Q: What does SOGGA give for a neutral missing indium atom (VIn) (site 2 of 3) in CaAg6In6 intermetallic (No. 12) (26-site supercell, all Δμ = 0 relative to the elemental phases) (remark: doubtful: it includes the strain energy of another functional's geometry)?
A: The E_form is 1.4 eV.

Task: estimate the PBEsol result for molybdenum replacing vanadium (Mo_{V}) in Nb2VAu2 intermetallic (No. 139) (1 out of 5).
Answer: ΔE_sub -0.3 eV

Q: What does DD-r2SCANH give for a neutral missing strontium atom (VSr) in strontium gallium oxide SrGa2O4 (No. 122) (calculated in a cell of 28 atoms) (remark: doubtful: the run may have ended in a false, metastable or unconverged electronic or spin state)?
A: The theoretical widest band gap in the vicinity of the Fermi level is 3.902 eV and the theoretical occupied-unoccupied gap is 0.000 eV.
In the lab, undoped SrGa2O4 (phase not stated) shows an optical gap of 4.7 eV (optical absorption).

Task: estimate the r2SCAN+SOC result for the (110) surface plane of MgTiIrAl intermetallic (No. 216) (d_slab = 4.4 Å).
Answer: E_surf 1.7 J/m2

Task: estimate the EAM (force field) result for Fe2Pt5Ni3 (P4/mmm).
Answer: atomic volume 13 Å^3/atom

Q: What does MS1 give for the tantalum niobium vanadium nitride Ta2NbVN4 (No. 25)?
A: The average DOS within approximately ±0.4 eV of the Fermi level is 0.111 states/eV per atom.

Task: estimate the mTASK result for HfPdCuIn (F-43m).
Answer: theoretical VBM–CBM gap 0.0 eV

Q: What does r2SCAN give for a neutral missing mercury atom (VHg) in ordered Cd0.5Hg0.5S0.5Te0.5 (No. 24) (calculated in a cell of 32 atoms)?
A: The average outward breathing displacement of the defect's nearest neighbours is -0.211 Å and the maximum displacement of a host atom from its unrelaxed position is 0.347 Å.

Q: What does r2SCAN+rVV10 give for the (11-20) surface of Ti4C2GeSn (P-6m2) (6.2 Å film)?
A: The average DOS within approximately ±0.2 eV of the Fermi level is 0.689 states/eV per atom.

Task: estimate the r2SCAN result for D0a TiCu3.
Answer: average DOS within approximately ±0.4 eV of the Fermi level 0.561 states/eV per atom

Task: estimate the SOGGA result for the barium strontium chromium oxide Ba2SrCr2O8 (No. 160).
Answer: average DOS within approximately ±0.4 eV of the Fermi level 0.392 states/eV per atom, DOS spin polarization near EF 97.85 % and largest local spin magnetic moment μ_spin 0.920 Bohr magnetons

Task: estimate the PBEsol result for the (110) surface of TiRu2Ge (Fm-3m) (4.3 Å film).
Answer: average DOS within approximately ±0.2 eV of the Fermi level 0.721 states/eV per atom

Task: estimate the MS1 result for Ti4CuNiAl6 intermetallic (No. 164).
Answer: theoretical VBM–CBM gap 0.0 eV

Q: What does MVS give for the (111) surface plane of L12 VRh3 (d_slab = 4.3 Å)?
A: The work function φ is 4.9 eV.

Q: What does r2SCAN give for ordered Zn1.5Hg0.5V2O7 (No. 5)?
A: The atomic volume is 13 Å^3/atom.

Task: estimate the WC result for antimony replacing gallium (SbGa) (site 1 of 2) in indium gallium aluminum phosphide InGaAlP3 (No. 6) (1 out of 4) (remark: doubtful: it includes the strain energy of another functional's geometry).
Answer: ΔE_sub 2.3 eV

Q: What does r2SCAN+rVV10 give for a neutral sodium antisite on the tin site (NaSn) in sodium manganese tin bromide Na2MnSnBr6 (No. 146) (40-site supercell, all Δμ = 0 relative to the elemental phases)?
A: The E_form is -1.5 eV.

Task: estimate the LDA result for the plutonium ruthenium silicide PuRu2Si2 (No. 139).
Answer: average DOS within approximately ±0.2 eV of the Fermi level 2.283 states/eV per atom, DOS spin polarization near EF 76.74 % and largest local spin magnetic moment μ_spin 4.797 Bohr magnetons

Q: What does LDA give for Nb5Mo (P4/mmm)?
A: The average DOS within approximately ±0.2 eV of the Fermi level is 1.186 states/eV per atom.

Task: estimate the r2SCAN result for the (100) surface plane of TaNb2Mo5 intermetallic (No. 139) (d_slab = 4.5 Å).
Answer: work function φ 4.4 eV

Task: estimate the LDA result for Sc2SbBi (No. 57) (remark: doubtful: it includes the strain energy of another functional's geometry).
Answer: E_f -0.9 eV atom⁻¹

Task: estimate the HSE06 result for the (100) surface plane of ordered Mg0.5Zn0.5O (No. 129) (d_slab = 6.0 Å).
Answer: conduction band minimum below the vacuum level 3.3 eV

Task: estimate the LAK result for a neutral Si vacancy (site 1 of 5) in GeSi11 (C222) (24-atom cell, Ge-rich) (remark: doubtful: it includes the strain energy of another functional's geometry).
Answer: E_form 4.1 eV

Task: estimate the PBEsol result for a neutral cobalt antisite on the germanium site (CoGe) (9-fold site) in lanthanum cobalt germanide La2CoGe2 (No. 12) (calculated in a cell of 30 atoms).
Answer: average DOS within approximately ±0.4 eV of the Fermi level 0.893 states/eV per atom, DOS spin polarization near EF -0.57 %, total magnetic moment per cell 0.140 Bohr magnetons and largest local spin magnetic moment μ_spin 0.134 Bohr magnetons